Calculated properties

Crystal; System; Functional; Remark; Result
surface reaction SiH2OC(CH3)(CHC(CH3)(O))_ads → acac_ads + SiH2_ads on Rh(211); acac: acetylacetonate; harmonic transition-state theory on r2SCAN+rVV10//rev-vdW-DF2; "the same calculation in rev-vdW-DF2 missed its lab check on barriers; the barrier may be too low, as DFT didn't follow the whole path; the slab's lower magnetic state isn't used"; "log10 of the forward rate constant in s⁻¹ (200 °C) 3.6; log10 of the forward rate constant in s⁻¹ (300 °C) 5.5; log10 of the forward rate constant in s⁻¹ (400 °C) 6.8; log10 of the backward rate constant in s⁻¹ (300 °C, per site at unit coverages) 5.3"
elementary step cyclo[CH(SiCl)CHCHCHCH]_ads → Cp_ads + SiCl_ads at the silicon-terminated NiSi2(111) surface; -; harmonic transition-state theory on RPBE//rev-vdW-DF2; -; "log10 of the forward rate constant in s⁻¹ (200 °C) 8.1; log10 of the forward rate constant in s⁻¹ (300 °C) 9.2; log10 of the forward rate constant in s⁻¹ (400 °C) 10.0; log10 of the backward rate constant in s⁻¹ (300 °C, per site at unit coverages) 8.2"
reaction cyclo[CH(SiI3)CHCHCHCH]* → cyclo[CH(SiI2)CHCHCHCH]* + I* on Si-terminated hexagonal MoSi2(10-11); -; harmonic transition-state theory on rev-vdW-DF2; this method missed its lab check on barriers; "log10 of the forward rate constant in s⁻¹ (200 °C) 6.7; log10 of the forward rate constant in s⁻¹ (300 °C) 7.7; log10 of the forward rate constant in s⁻¹ (400 °C) 8.5; log10 of the reaction probability per collision from the gas (300 °C) 0.0"
elementary step CH3NCCH2* + * → CH2CNCH2* + H* on CoSi2(111) with Si termination; -; harmonic transition-state theory on r2SCAN+rVV10//rev-vdW-DF2; the same calculation in rev-vdW-DF2 missed its lab check on barriers; "log10 of the forward rate constant in s⁻¹ (200 °C) -3.2; log10 of the forward rate constant in s⁻¹ (300 °C) -0.5; log10 of the forward rate constant in s⁻¹ (400 °C) 1.4; log10 of the backward rate constant in s⁻¹ (300 °C, per site at unit coverages) 8.4; log10 of the reaction probability per collision from the gas (300 °C) 0.0"
elementary step cyclo[CH(SiH)CHCHCHCH]_ads → Cp_ads + SiH_ads at the silicon-terminated Mo3Si(110) surface; -; harmonic transition-state theory on rev-vdW-DF2; this method missed its lab check on barriers; "log10 of the forward rate constant in s⁻¹ (200 °C) 7.3; log10 of the forward rate constant in s⁻¹ (300 °C) 8.2; log10 of the forward rate constant in s⁻¹ (400 °C) 8.9; log10 of the backward rate constant in s⁻¹ (300 °C, per site at unit coverages) 6.6"
hydrogen loss from adsorbed SiH2N(CH3)2 (SiH2N(CH3)2* → SiHN(CH3)2* + H*) on the Ni/Si-terminated NiSi(010) slab with bulk axes b < a < c; -; harmonic transition-state theory on optB88-vdW//rev-vdW-DF2; the same calculation in rev-vdW-DF2 missed its lab check on barriers; "log10 of the forward rate constant in s⁻¹ (200 °C) 11.9; log10 of the forward rate constant in s⁻¹ (300 °C) 12.2; log10 of the forward rate constant in s⁻¹ (400 °C) 12.4; log10 of the backward rate constant in s⁻¹ (300 °C, per site at unit coverages) 8.0"
the reaction CH3CH2OH* → CH3CHOH* + H* on Ru(0001) precovered with 1.3 PhEt per nm²; 1.59 nm² cell, PhEt: ethylbenzene; harmonic transition-state theory on r2SCAN+rVV10//rev-vdW-DF2; the same calculation in rev-vdW-DF2 missed its lab check on clean surfaces' barriers; "log10 of the forward rate constant in s⁻¹ (200 °C) 5.8; log10 of the forward rate constant in s⁻¹ (300 °C) 7.0; log10 of the forward rate constant in s⁻¹ (400 °C) 7.9; log10 of the backward rate constant in s⁻¹ (300 °C, per site at unit coverages) 4.8"
the reaction Ni(PF3)4* → Ni(PF3)3* + PF3* on Al/Ni-terminated NiAl(110) precovered with 4.9 Al(CH3) per nm²; 1.64 nm² cell; harmonic transition-state theory on rev-vdW-DF2; "this method missed its lab check on clean surfaces' barriers; only an estimate, as no saddle converged"; "log10 of the forward rate constant in s⁻¹ (200 °C) 4.2; log10 of the forward rate constant in s⁻¹ (300 °C) 5.5; log10 of the forward rate constant in s⁻¹ (400 °C) 6.5; log10 of the backward rate constant in s⁻¹ (300 °C, per site at unit coverages) -2.6"
splitting of surface-bound Sc(CH3C(CH2)CH3)Cl2 into ScCl2 and CH3C(CH2)CH3 adsorbates on the aluminum/scandium-terminated (111) face of Al3Sc; -; harmonic transition-state theory on rev-vdW-DF2; "this method missed its lab check on barriers; only an estimate, as no saddle converged"; "log10 of the forward rate constant in s⁻¹ (200 °C) 7.2; log10 of the forward rate constant in s⁻¹ (300 °C) 8.2; log10 of the forward rate constant in s⁻¹ (400 °C) 8.9; log10 of the backward rate constant in s⁻¹ (300 °C, per site at unit coverages) 11.4"
SiH2N(C(CH3)(NCH(CH3)2))(CH(CH3)2)* → iPr-amd* + SiH2* on Cu(111); iPr-amd: N,N'-diisopropylacetamidinate; harmonic transition-state theory on rev-vdW-DF2; this method missed its lab check on barriers; "log10 of the forward rate constant in s⁻¹ (200 °C) 4.5; log10 of the forward rate constant in s⁻¹ (300 °C) 5.8; log10 of the forward rate constant in s⁻¹ (400 °C) 6.7; log10 of the backward rate constant in s⁻¹ (300 °C, per site at unit coverages) 9.9"
BOC(CH3)(CHC(CH3)(O))* → acac* + B* on the Mo(321) surface; acac: acetylacetonate; harmonic transition-state theory on r2SCAN+rVV10//rev-vdW-DF2; the same calculation in rev-vdW-DF2 missed its lab check on barriers; "log10 of the forward rate constant in s⁻¹ (200 °C) 7.3; log10 of the forward rate constant in s⁻¹ (300 °C) 8.3; log10 of the forward rate constant in s⁻¹ (400 °C) 9.0; log10 of the backward rate constant in s⁻¹ (300 °C, per site at unit coverages) 5.3"
elementary step CH2CCC* → CH2C* + C2* on CoSi(100) with mixed Co/Si termination; -; harmonic transition-state theory on optB88-vdW//rev-vdW-DF2; the same calculation in rev-vdW-DF2 missed its lab check on barriers; "log10 of the forward rate constant in s⁻¹ (200 °C) 0.6; log10 of the forward rate constant in s⁻¹ (300 °C) 2.8; log10 of the forward rate constant in s⁻¹ (400 °C) 4.4; log10 of the backward rate constant in s⁻¹ (300 °C, per site at unit coverages) 8.0"
reaction AlH2F(a) → AlH2(a) + F(a) on Al-terminated γ-TiAl(110); -; harmonic transition-state theory on rev-vdW-DF2; "this method missed its lab check on barriers; a bond is so stretched that an adsorbate may be little more than its pieces"; "log10 of the forward rate constant in s⁻¹ (200 °C) 6.8; log10 of the forward rate constant in s⁻¹ (300 °C) 7.9; log10 of the forward rate constant in s⁻¹ (400 °C) 8.7"
decomposition of surface-bound Rh(CH2CHCH) to Rh* and CH2CHCH* on Al/Rh-terminated RhAl (110); -; harmonic transition-state theory on RPBE//rev-vdW-DF2; -; "log10 of the forward rate constant in s⁻¹ (200 °C) 4.0; log10 of the forward rate constant in s⁻¹ (300 °C) 5.6; log10 of the forward rate constant in s⁻¹ (400 °C) 6.8; log10 of the backward rate constant in s⁻¹ (300 °C, per site at unit coverages) 10.7"
the reaction MoOCl* → MoO* + Cl* on Mo/N-terminated β-Mo2N(001); -; harmonic transition-state theory on RPBE//rev-vdW-DF2; the saddle has no imaginary mode on a rigid slab; "log10 of the forward rate constant in s⁻¹ (200 °C) 0.7; log10 of the forward rate constant in s⁻¹ (300 °C) 2.9; log10 of the forward rate constant in s⁻¹ (400 °C) 4.4; log10 of the backward rate constant in s⁻¹ (300 °C, per site at unit coverages) 11.0"
the reaction Al(Me-amd)(C2H5)2* → Al(Me-amd)(C2H5)* + C2H5* on Al/Ir-terminated IrAl(110); Me-amd: N,N'-dimethylacetamidinate; harmonic transition-state theory on RPBE//rev-vdW-DF2; -; "log10 of the forward rate constant in s⁻¹ (200 °C) 13.0; log10 of the forward rate constant in s⁻¹ (300 °C) 13.1; log10 of the forward rate constant in s⁻¹ (400 °C) 13.1; log10 of the backward rate constant in s⁻¹ (300 °C, per site at unit coverages) 8.2; log10 of the reaction probability per collision from the gas (300 °C) -9.6"